Q: What does HSE06 ΔSCF on r²SCAN+rVV10 geometries give for a C atom (in CH3O2; bonded to 2 H and 2 O) of reacted HCOOH (turned into CH3O2 (with H from the slab, on Si)) on Si(100)-(2×1), with one H on each dimer atom (coverage 0.85 per nm²) (remark: other products may be lower)?
A: The C 1s core-electron binding energy (CEBE) from the adsorbate-free substrate's vacuum level on a scale anchored to one measured line is 292.64 eV.

Task: estimate the HSE06 ΔSCF on r²SCAN+rVV10 geometries result for a C atom (in CH3Cl2HfO; bonded to 3 H and O) of the adsorbed product of the step O-HfCl3* + MeOH → O-HfCl2(OMe)* + HCl (earlier: HfCl4 binds at O-H and loses Cl as HCl) on α-cristobalite SiO2(101) with 4.9 single silanols per nm² (coverage 0.61 per nm²) (remark: its lab check passed, but had no case like this; the product may have lower forms).
Answer: C 1s core-electron binding energy (CEBE) from the adsorbate-free substrate's vacuum level on a scale anchored to one measured line 292.02 eV

Task: estimate the r²SCAN ΔSCF on r²SCAN+rVV10 geometries result for a C atom (in C5O5W; bonded to O and W; one of 2 alike) of the adsorbed product of the step W(CO)6 → W(CO)5* + CO* on clean (110) surface of molybdenum (areal coverage of 0.89 per square nanometer) (remark: its lab check passed, but had no case like this; the product may have lower forms).
Answer: C 1s binding energy (referenced to the Fermi level, calibrated to one measured line) 285.75 eV

Task: estimate the PBEsol ΔSCF on r²SCAN+rVV10 geometries result for a C atom (bonded to H, 2 C and Sn) of gaseous tris(dimethylamido)(isopropyl)tin (Sn(iPr)(NMe2)3) (free molecule).
Answer: vacuum-referenced C 1s core-level binding energy calibrated against one experimental peak 290.08 eV and shift in C 1s core ionisation energy relative to carbon attached to 4 H in CH4 gas -0.76 eV

Q: What does RPBE ΔSCF on r²SCAN+rVV10 geometries give for a C atom (in C9H15Pt; bonded to H, 2 C and Pt, and to Ru of the surface; C-C 1.46 to 1.48 Å, C-Pt 2.41 Å, C-surface Ru 2.32 Å; one of 2 alike) of the adsorbed product of the step Pt(MeCp)Me3 → C9H15Pt* + H* (Pt(MeCp)Me3 dissociates at a C-H bond of the ring's methyl) on clean (0001) surface of ruthenium (areal coverage of 0.99 per square nanometer) (remark: its lab check passed, but had no case like this; the product may have lower forms)?
A: The C 1s binding energy (referenced to the Fermi level, calibrated to one measured line) is 285.00 eV.

Q: What does RPBE ΔSCF on r²SCAN+rVV10 geometries give for a C atom (bonded to H and C, and to Al and 2 Ni of the surface; one of 2 alike) of intact adsorbed C2H2 on clean NiAl(110) (areal coverage of 1.08 per square nanometer) (remark: its lab check passed, but had no case like this)?
A: The C 1s binding energy (referenced to the Fermi level, calibrated to one measured line) is 283.57 eV.

Q: What does HSE06 ΔSCF on r²SCAN+rVV10 geometries give for a C atom (in CH3O3S; bonded to 3 H and S) of reacted MeSO3H (split into CH3O3S (on Al) and H (on O)) on OH-terminated amorphous Al2O3 (7.2 OH nm⁻²) (areal coverage of 0.90 per square nanometer) (remark: its lab check passed, but had no case like this; one small patch, and a learned potential made the glass; the surface is metastable, as it has a lower form; other products may be lower)?
A: The C 1s core-electron binding energy (CEBE) from the adsorbate-free substrate's vacuum level on a scale anchored to one measured line is 291.47 eV.

Q: What does RPBE ΔSCF on r²SCAN+rVV10 geometries give for a C atom (in C4H4S; bonded to H and 2 C, and to Co of the surface; C-C 1.43 to 1.45 Å, C-surface Co 2.30 Å) of reacted thiophene (rearranged) on bare Co(0001) (coverage 1.19 per nm²) (remark: its lab check passed, but had no case like this; other products may be lower)?
A: The C 1s binding energy (referenced to the Fermi level, calibrated to one measured line) is 284.54 eV.

Task: estimate the PBEsol ΔSCF on r²SCAN+rVV10 geometries result for a C atom (in C4CoO4; bonded to O and Co, and to Co of the surface) of reacted Co2(CO)8 (split into 2 × C4CoO4 (on Co and Si)) on clean Si-Co-Si trilayer-terminated CoSi2(111) (areal coverage of 0.91 per square nanometer) (remark: its lab check passed, but had no case like this; other products may be lower).
Answer: C 1s binding energy (referenced to the Fermi level, calibrated to one measured line) 285.87 eV

Q: What does PBEsol ΔSCF on r²SCAN+rVV10 geometries give for a C atom (in C3H7Cl2Si; bonded to 2 H and 2 C) of reacted Si(nPr)Cl3 (split into C3H7Cl2Si (on O) and Cl (on Hf)) on OH-terminated amorphous HfO2 (6.7 OH nm⁻²) (areal coverage of 0.84 per square nanometer) (remark: its lab check passed, but had no case like this; one small patch, and a learned potential made the glass; other products may be lower)?
A: The C 1s core-electron binding energy (CEBE) from the adsorbate-free substrate's vacuum level on a scale anchored to one measured line is 289.57 eV.

Q: What does PBEsol ΔSCF on r²SCAN+rVV10 geometries give for a C atom (in C4H9S; bonded to 2 H and 2 C; one of 2 alike) of reacted BuSH (split into C4H9S (on Zr) and H (on O)) on hydroxylated monoclinic ZrO2(-111), with 4.5 bridging OH per nm² (coverage 0.75 per nm²) (remark: its lab check passed, but had no case like this; other products may be lower)?
A: The C 1s core-electron binding energy (CEBE) from the adsorbate-free substrate's vacuum level on a scale anchored to one measured line is 289.18 eV.

Q: What does RPBE ΔSCF on r²SCAN+rVV10 geometries give for a C atom (in CO; bonded to O, and to Ni of the surface) of reacted Mo(CO)6 (split into C5MoO5 (on Ni and Si) and CO (on Ni)) on bare NiSi(010), in the setting Pnma, whose b is the shortest axis (coverage 0.89 per nm²) (remark: its lab check passed, but had no case like this; the thin slab distorts; the surface is metastable, as it has a lower form; other products may be lower)?
A: The C 1s binding energy (referenced to the Fermi level, calibrated to one measured line) is 286.10 eV.